Cu₆ZnGe (space group P-6m2, #187), neutral Zn antisite on the Cu site (site 2 of 2), vs. pure elements, 24 atoms/cell | PBEsol | energy of formation: 0.00 eV
IrCuAl4 (space group I422), neutral Ir-on-Cu antisite, 24-atom cell, from the pure elements | PET-OMat-S (machine-learned potential) | energy of formation: -0.88 eV
TiSiO₄ (titanium orthosilicate) (space group F-43m, #216), neutral vacancy on the O sublattice, vs. pure elements, 24 atoms/cell | LDA (remark: doubtful: it includes the strain energy of another functional's geometry) | energy of formation: 6.38 eV
InAlPAs (space group R3m), neutral As vacancy (next to 3 Al and 1 In), 32-atom cell, from the pure elements | r2SCAN+D3(BJ)-ATM (remark: doubtful: it includes the strain energy of another functional's geometry) | energy of formation: 4.14 eV
Al₅GaNP₂As₃ (space group Cm, #8), neutral Ga interstitial, vs. pure elements, 36 atoms/cell | LDA | energy of formation: 1.06 eV
TaNbS₂Te₂ (space group P-6m2, #187), neutral Te antisite on the Nb site, vs. pure elements, 24 atoms/cell | PBE+D3(BJ) | energy of formation: 4.48 eV
zinc blende carborundum, neutral Si antisite on the C site, 54-atom simulation cell, Si-rich chemical potentials | PBEsol | energy of formation: 3.84 eV
CuZn2InSe4 (space group I-42m), neutral Zn vacancy, 32-atom cell, from the pure elements | PBE (remark: doubtful: it includes the strain energy of another functional's geometry) | energy of formation: 1.85 eV
w-BN (space group P63mc), neutral N vacancy, 48-atom cell, N-rich | r²SCAN | energy of formation: 8.19 eV
AgCuO (space group Cmme, #67), neutral Cu antisite on the Ag site, vs. pure elements, 24 atoms/cell | LDA (remark: doubtful: it includes the strain energy of another functional's geometry) | energy of formation: -0.01 eV
α-SnO (space group P4/nmm), neutral O vacancy, 32-atom cell, Sn-rich | PET-OMAD-S (machine-learned potential) (remark: doubtful: it includes the strain energy of another functional's geometry) | energy of formation: 1.68 eV
GaAl₂BN₄ (space group Pm, #6), neutral vacancy on the B sublattice, vs. pure elements, 32 atoms/cell | PET-OMat-S (machine-learned potential) (remark: doubtful: it includes the strain energy of another functional's geometry) | energy of formation: 4.18 eV